Simulation summary

formula	symmetry	case	method	result
orthorhombic MoPdPt	Cmme	2/2 superlattice	SevenNet-l3i5 (machine-learned potential)	shear modulus (Hill average) 59.01 GPa; Young's modulus (Hill average) 160.7 GPa; Poisson's ratio (Hill average) 0.361; longitudinal speed of sound in a polycrystal 4.381 km/s; transverse speed of sound in a polycrystal 2.042 km/s; elastic Debye temperature 274.3 K
orthorhombic Mn4BC	Pbcm	2/2 superlattice	PET-OMat-S (machine-learned potential)	shear modulus (Hill average) 105.1 GPa; Young's modulus (Hill average) 276.3 GPa; Poisson's ratio (Hill average) 0.315; longitudinal speed of sound in a polycrystal 7.099 km/s; transverse speed of sound in a polycrystal 3.689 km/s; elastic Debye temperature 597.7 K
rhombohedral NaRhSe2	R-3m	-	PET-OMat-S (machine-learned potential)	shear modulus (Hill average) 25.67 GPa; Young's modulus (Hill average) 66.33 GPa; elastic constant C11 118.1 GPa; elastic constant C12 36.05 GPa; elastic constant C13 34.57 GPa; elastic constant C33 59.18 GPa
orthorhombic ScCo2AlGa	Cmmm	1/1 superlattice	PET-OMat-S (machine-learned potential)	shear modulus (Hill average) 33.74 GPa; Young's modulus (Hill average) 92.27 GPa; Poisson's ratio (Hill average) 0.367; longitudinal speed of sound in a polycrystal 5.351 km/s; transverse speed of sound in a polycrystal 2.451 km/s; elastic Debye temperature 330.9 K
monoclinic Zr6Ga2CN	C2/m	1/1 superlattice	SevenNet-0 (machine-learned potential)	shear modulus (Hill average) 36.87 GPa; Young's modulus (Hill average) 100.1 GPa; highest zone-centre vibration of the computed cell 541.5 cm⁻¹; Poisson's ratio (Hill average) 0.358; longitudinal speed of sound in a polycrystal 4.986 km/s; transverse speed of sound in a polycrystal 2.344 km/s
TaRh2Ni	Amm2	-	PET-OMat-S (machine-learned potential)	shear modulus (Hill average) 102.5 GPa; Young's modulus (Hill average) 269.1 GPa; Poisson's ratio (Hill average) 0.313; longitudinal speed of sound in a polycrystal 5.341 km/s; transverse speed of sound in a polycrystal 2.788 km/s; elastic Debye temperature 385.1 K
monoclinic BaSrNi2Zn2Si2Ge2	P2	2/2 superlattice	PET-OMat-S (machine-learned potential)	shear modulus (Hill average) 38.10 GPa; Young's modulus (Hill average) 96.59 GPa; Poisson's ratio (Hill average) 0.268; longitudinal speed of sound in a polycrystal 4.532 km/s; transverse speed of sound in a polycrystal 2.552 km/s; elastic Debye temperature 316.0 K
trigonal Ni2Sn2Al	P-3m1	-	PET-OMat-S (machine-learned potential)	shear modulus (Hill average) 26.27 GPa; Young's modulus (Hill average) 71.50 GPa; elastic constant C11 147.8 GPa; elastic constant C12 73.46 GPa; elastic constant C13 67.71 GPa; elastic constant C33 89.32 GPa